Computed values

| compound | case | theory | remark | result |
|---|---|---|---|---|
| the reaction Al(dmap)Cl* → Al(dmap)* + Cl* on Al/Cu-terminated η2-CuAl(001) (axes b < c < a) | dmap: 1-dimethylamino-2-propoxide | optB88-vdW//rev-vdW-DF2 | this method puts whole depositions too far uphill | surface reaction energy ΔE, each adsorbate in its own cell 0.16 eV |
| H atom transfer from adsorbed AlH(CH2CHCH2) to the Al-terminated Ni2Al3(10-11) surface, leaving Al(CH2CHCH2)* | - | optB88-vdW//rev-vdW-DF2 | this method puts whole depositions too far uphill | surface reaction energy ΔE, each adsorbate in its own cell 0.11 eV |
| surface reaction cyclo[C(CHCHO)CHCHCHCH](ads) → cyclo[C(CHCO)CHCHCHCH](ads) + H(ads) on Rh(100) | - | RPBE//rev-vdW-DF2 | not checked against measurements | surface reaction energy ΔE, each adsorbate in its own cell 0.08 eV |
| the reaction SiH3OC(CH3)(CHC(CH3)(O))* → SiH2OC(CH3)(CHC(CH3)(O))* + H* on Ir(100) | - | optB88-vdW//rev-vdW-DF2 | not checked against measurements; a lower, chelated state may have been missed | surface reaction energy ΔE, each adsorbate in its own cell -1.89 eV |
| SiH3CH3* dissociation to SiH2CH3* + H* over Si-precovered, Si-terminated CoSi2(111) (16.1 adatoms/nm²) | 1.12 nm² surface supercell | RPBE//rev-vdW-DF2 | not checked against measurements | surface reaction energy ΔE, each adsorbate in its own cell -0.77 eV |
| (101)-oriented alpha-cristobalite SiO2 with a silanol number of 4.9 OH/nm2 (all single silanols) | reaction O-AlMe(OiPr)* + H2O → O-AlMe(OH)* + iPrOH (co-reactant's ligand exchange; following O-H* + AlMe2(OiPr) → O-AlMe(OiPr)* + CH4; the grafted Al is bonded to one O and one OH of the surface), 1.63 nm² surface cell | HSE06-D3(BJ)//r2SCAN+rVV10 | not checked against measurements | energy of reaction ΔEr (reactants and products both separated) 0.54 eV; ΔE from infinitely separated reactants to infinitely separated products for the best of the sites tested 0.18 eV; reaction energy from isolated reactants to adsorbed products (before desorption) -0.76 eV; gaseous product desorption energy 1.30 eV |
| F atom transfer from adsorbed AlF2 to the Al-terminated NiAl(100) surface, leaving AlF* | - | optB88-vdW//rev-vdW-DF2 | this method puts whole depositions too far uphill | surface reaction energy ΔE, each adsorbate in its own cell -0.38 eV |
| the reaction Hf(MeCp)2N* + H* → Hf(MeCp)N* + MeCpH* on Hf/N-terminated HfN(100) | MeCpH: 1-methylcyclopentadiene | r2SCAN+rVV10//rev-vdW-DF2 | this method puts whole depositions too far uphill; an adsorbate's ring lies on the surface, and has nearly left its metal | surface reaction energy ΔE, each adsorbate in its own cell 0.83 eV |
| reaction SiH3CH3* → CH3* + SiH3* on Ni/Si-terminated NiSi(111) precovered with 1.9 (EtCp) per nm² | 1.54 nm² surface supercell | RPBE//rev-vdW-DF2 | not checked against measurements | surface reaction energy ΔE, each adsorbate in its own cell -1.31 eV |
| reaction Mo(CH3C(CH2)(CH3)N)((CH3)3CN)(N(CH3)2)2* → Mo((CH3)3CN)(N(CH3)2)2* + CH3C(CH2)(CH3)N* on Mo/Si-terminated tetragonal MoSi2(110) | - | r2SCAN+rVV10//rev-vdW-DF2 | this method puts whole depositions too far uphill | surface reaction energy ΔE, each adsorbate in its own cell -1.42 eV |
| SiH4(ads) → SiH3(ads) + H(ads) on Mo(321) at a Si precoverage of 5.4 nm⁻² | 1.11 nm² surface supercell | optB88-vdW//rev-vdW-DF2 | not checked against measurements; an adsorbed state may be short-lived; it may split as it lands | surface reaction energy ΔE, each adsorbate in its own cell -0.88 eV |
| mono-F-terminated Si(110), one F per top-layer Si | etch step Br(g) → Br (on its neighbour Si), with the surface's Si-Si parted (the first reaction of Br• near the Si-Si chain bond of (*Si)(*SiF)2SiF), surface unit cell of 1.25 nm² | HSE06-D3(BJ)//r2SCAN+rVV10 with a CCSD(T) cluster correction | not checked against measurements; without the halogen atom's spin-orbit coupling | reaction energy ΔEr from the isolated reactants to the product -1.05 eV |